Computed values

PBE0 gives monoclinic Y2Sc2AlInN6 (space group Cm, no. 8) (remark: doubtful: it includes the strain energy of another functional's geometry) a mixing enthalpy with respect to C2/m Y2Sc3InN6 and C2/m Y2Al3InN6 of 40.35 meV per atom.

r2SCAN+rVV10 predicts that monoclinic Y2ScAl2InN6 (space group C2/m, no. 12) (remark: doubtful: it includes the strain energy of another functional's geometry) has a mixing enthalpy with respect to C2/m Y2Sc3InN6 and C2/m Y2Al3InN6 of 53.43 meV per atom.